orthorhombic WMo2Fe (Cmmm); r2SCAN; maximum ρλ over the transport axes 29.1 ×10⁻¹⁶ Ω m²
tetragonal Y2Ga5Al (I4/mmm); r2SCAN; maximum ρλ over the transport axes 10.8 ×10⁻¹⁶ Ω m²
orthorhombic YNi2AsN (Cmcm); r2SCAN; maximum ρλ over the transport axes 17.1 ×10⁻¹⁶ Ω m²
rhombohedral Y8C3OS3 (R-3m); r2SCAN; maximum ρλ over the transport axes 35.3 ×10⁻¹⁶ Ω m²
rhombohedral La8Rh3IrAu4 (R-3m); r2SCAN; maximum ρλ over the transport axes 27.3 ×10⁻¹⁶ Ω m²
Y3Sn2 (P4/mbm); r2SCAN; maximum ρλ over the transport axes 69.8 ×10⁻¹⁶ Ω m²
monoclinic Sc6ON2 (C2/m); r2SCAN; maximum ρλ over the transport axes 42.5 ×10⁻¹⁶ Ω m²
monoclinic Zr3Ag2In4 (C2/m); r2SCAN; maximum ρλ over the transport axes 41.4 ×10⁻¹⁶ Ω m²